First-principles data

We ran optB88-vdW on tetragonal ZrNbRe₂ in #123 and found that its computed band-gap energy is 0.00 eV. When tetragonal Li₂TlAlSe₄ in #82 (-3% biaxial strain in the (001) plane) is calculated with r2SCAN, the computed band-gap energy is 1.80 eV. We ran HSE06 on trigonal CaScCu₂Pb₂ in #164 (+0.5% biaxial strain in the (0001) plane) and found that its computed band-gap energy is 0.00 eV. When rhombohedral Ba₂CN₂O in #166 (on the lattice of Sr2CN2O) is calculated with MS1, the computed band-gap energy is 2.95 eV. When triclinic Cr₄Mg in #2 is calculated with MGGAC, the computed band-gap energy is 0.00 eV. When rhombohedral ordered BaS₀.₅Te₀.₅ in #166 is calculated with DD-RSH-CAM, the computed band-gap energy is 2.74 eV. When VGaF6 in R-3 (+1.5% biaxial strain in the (0001) plane) is calculated with LDA (remark: doubtful: it relaxed to a cell whose proportions differ from the given one's by over 8%), the computed band-gap energy is 0.00 eV. When rhombohedral ordered Sn₀.₂₅Si₀.₇₅ in #160 is calculated with evGW@r²SCAN, the computed band-gap energy is 0.73 eV.